r²SCAN gives Ti3SnO in Pm-3m a dNN(Ti–O) of 2.10 Å and a dNN(Ti–Sn) of 2.97 Å.
r²SCAN gives lanthanum silver oxide (La2AgO4) in I4/mmm, tetragonal a dNN(Ag–O) of 2.08 Å and a dNN(La–O) of 2.41 Å.
r²SCAN gives As3P2TeY6 in C2/m, monoclinic a bulk modulus B0 of 82 GPa.
r²SCAN predicts that the Mn-Cu-Zn compound MnCu5Zn8 in C2, monoclinic has an E_form of 0.0 eV atom⁻¹.
r²SCAN gives indium plutonium fluoride (InPu2F8) in Cm, monoclinic a cell volume per atom of 16 Å3/atom.
r²SCAN gives the Sr-Rh-Au-Sn compound Sr2Rh4AuSn3 in P-4m2, tetragonal a width of the hyperbolic region of 0.00 eV and an average interband ε₂ between 800 and 2500 nm of 39.
HSE06 gives Ra3Sb2S8 in P-3m1 a theoretical smallest valence-to-conduction band separation at the same k-point of 2.47 eV, a bandgap calculated with spin–orbit coupling (SOC) of 2.46 eV and a theoretical lowest direct bandgap including spin-orbit interaction of 2.48 eV.
r²SCAN predicts that barium gallium germanide (Ba4GaGe3) in Pmm2, orthorhombic has a shear modulus of elasticity of 19.5 GPa, an E of 48.3 GPa, a Poisson's ratio ν of 0.24, a density ρ of 5.15 g/cm³, a bulk modulus of 30.0 GPa and a universal elastic anisotropy (AU) of 0.81.
r²SCAN gives PtCd4 in Im-3m a mean Pt Bader volume of 23.9 Å³ and a mean Cd Bader volume of 24.2 Å³.
r²SCAN predicts that SrMg2InSn2 in P-3m1 has a 5p orbital population per Sn atom (occupied states) of 3.7 and an occupied Sn 5p band centre relative to EF of -1.85 eV.
r2SCAN+rVV10 gives cesium dysprosium magnesium telluride (CsDyMgTe3) in Cmcm, orthorhombic an electron m* (∥ a) of 0.23 m_0, an electron effective mass along the c axis of 1.0 m_0 and a me* along b of 1.5 m_0.
r2SCAN+rVV10 gives potassium rhodium bromide (K2RhBr5) in Cmcm, orthorhombic a theoretical bandgap energy of 1.0 eV.
r²SCAN predicts that the Pt-Au compound PtAu5 in Cmmm, orthorhombic has a reflectivity (450 nm) of 53 %, a reflectivity (550 nm) of 62 %, a reflectivity (633 nm) of 65 % and a reflectivity (650 nm) of 65 %.
r²SCAN predicts that hafnium niobium arsenide (HfNb2As) in Cmcm, orthorhombic has a L* value of 77, a CIELAB a* of -1, a CIELAB b* (+ yellow, − blue) of 2 and a C* (CIELAB color) of 2.
r²SCAN gives MgZnSi in Pnma a L* value of 81, a CIELAB a* of 0.00, a CIELAB b* (+ yellow, − blue) of -7 and a C* (CIELAB color) of 7.
r²SCAN predicts that scandium palladium platinum silicide (Sc2PdPt3Si4) in P-4m2, tetragonal has a plasma frequency ωp of 4.55 eV, a √⟨v_F²⟩ of 5.18 ×10⁵ m/s, a ρ0 × λ of 13.2 ×10⁻¹⁶ Ω m², a minimum plasma frequency of 4.31 eV, a plasma frequency along the direction where it is highest of 4.66 eV and a ρλ product along the best axis of 12.3 ×10⁻¹⁶ Ω m².
r2SCAN+U gives Cr2MnO8Sb in Cmmm, orthorhombic a Vzz(Mn) of -1.31 ×10²¹ V/m², a η of the EFG at Mn of 0.71, a magnitude of the Mn quadrupole coupling constant of 10.4 MHz, a highest ν_NQR(Mn) of 2.90 MHz, a Vzz(Cr) of -3.69 ×10²¹ V/m² and a η of the EFG at Cr of 0.73.
r²SCAN gives calcium zirconium nitride (Ca7ZrN6) in Ibam, orthorhombic an average Ca Bader charge of 1.41 e, an average Zr Bader charge of 2.08 e and an average N Bader charge of -1.99 e.
r2SCAN+rVV10 gives ClI3 in Cmc2_1, orthorhombic an E_form of -0.1 eV atom⁻¹.
r²SCAN predicts that yttrium iron gallium carbide (Y2FeGaC) in P4/mmm, tetragonal has a L* value of 76, a CIELAB a* of -1, a CIELAB b* (+ yellow, − blue) of 2 and a C* (CIELAB color) of 2.
r²SCAN gives thallium cadmium fluoride (Tl6CdF8) in R-3, rhombohedral a 2p orbital population per F atom (occupied states) of 5.6 and a VBM-referenced center of mass of the occupied F 2p partial DOS of -2.76 eV.
r2SCAN+rVV10 predicts that Fr3Cu2Cl8 in C2/m has an E_form of -1.4 eV atom⁻¹.
r²SCAN predicts that the Pd-Ga-Bi compound Pd12GaBi3 in P4/mmm, tetragonal has a N(EF) of 0.48 per eV per atom.
r2SCAN+rVV10 gives O4PSrTl in P2_1/m, monoclinic an average Tl Bader charge of 0.80 e, an average Sr Bader charge of 1.66 e, an average P Bader charge of 3.83 e and an average O Bader charge of -1.57 e.